BEEF-vdW run on Ag4TeSeS4 (Cm) (remark: doubtful: it includes the strain energy of another functional's geometry) finished: enthalpy of mixing ΔH_mix from the I4/m end members Ag4TeSe5 and Ag4TeS5 = 2.129 meV atom⁻¹
HISS+SOC run on KZrTe2 (R3m), (11-20) surface, 6.1 Å film finished: work function Φ = 3.43 eV
WC run on Na2Li2PbSb2, (10-11) film, about 8 Å thick (on the ordered crystal's own axes), with Cu for the outermost Li finished: CBM depth below vacuum = 3.32 eV
DFT (LDA) run on Hf3S5Te (P3m1), Bi substituting for Te, 1 in 4 (remark: doubtful) finished: density of states within about 0.4 eV of the Fermi energy = 0.237 states/eV per atom